DFT results

With r2SCAN, we obtain for an O atom (bonded to 3 In and 1 Ga; 3.58 Å from the defect) at an O vacancy (charge 0; the missing O was bonded to 1 In and 3 Zn; nearest metals Zn at 1.6 Å, In at 1.7 Å, Zn at 1.8 Å, Zn at 2.8 Å and Zn at 3.3 Å) in am-InGaZnO4 (remark: not checked against measurements; a learned potential made the glass; includes a lasting rearrangement of the glass; with the core hole its sign may differ) an O 1s BE shift (initial state only) vs. mean O BE of the defect-free film of -0.23 eV and an initial-state chemical shift of the O 1s XPS binding energy from the same atom's defect-free value of -0.22 eV.